BaSrSn2O4 [P21]; r2SCAN meta-GGA (remark: doubtful: it includes the strain energy of another functional's geometry); energy of mixing from BaSnO2 and SrSnO2 in the P21/c structure: 13.72 meV/atom